Simulation summary

According to PBEsol, ordered Mg0.75Hg0.25S in #215 has a static dielectric constant κ of 8.9. At the PBEsol level, wolframite-type InVO4 (under biaxial strain of -0.75% in the (100) plane) shows a static dielectric constant κ of 33.9.